Calculated properties

At the RPBE level, BiCuSeCl2 [Pnma] (compare: mixture) shows a RPBE equilibrium volume of 31.79 Å^3/atom and a RPBE enthalpy of formation ΔH_f at 0 K of -0.552 eV per atom.
According to RPBE against the same mixture, Hf9Se [P-6m2] (compare: mixture) has a ΔE_RPBE vs. competing-phase mixture of 38 meV atom⁻¹.